Calculated properties

Compound	Space group	System	Functional	Remark	Association energy ((Ta$_{Hf}$-N$_{i}$)$^{2-}$ from Ta$_{Hf}^{1+}$ + N$_{i}^{3-}$, positive = bound) [eV]
monoclinic HfO2	P21/c	Ta on Hf's site next to interstitial N	PBE0	Ta_Hf–N_i(-2) can rearrange into a lower defect; Ta_Hf–N_i can rearrange into a lower defect; N_i(-3) can rearrange into a lower defect; the host may rearrange around N_i(-3); N_i can rearrange into a lower defect	1.10